compound; case; theory; remark; C 1s binding energy (referenced to the vacuum level of the adsorbate-free surface, calibrated to one measured line) [eV]
α-cristobalite SiO2(101) surface with 4.9 single silanol groups per nm²; "C atom (in CH5GaN; bonded to 3 H and Ga) of the adsorbed product of the step O-GaMe2* + NH3 → O-GaMe(NH2)* + CH4 (earlier: GaMe3 binds at O-H and loses Me as CH4), adsorbed at an areal density of 0.61/nm²"; HSE06 ΔSCF on r2SCAN+rVV10 geometries; "its lab check passed, but had no case like this; the product may have lower forms"; 290.01